Simulation summary

With HSE06+D3, we obtain for C6H7N3OS [P21/c] (at 3 GPa) a calculated smallest valence-to-conduction band gap at the same k-point of 3.189 eV.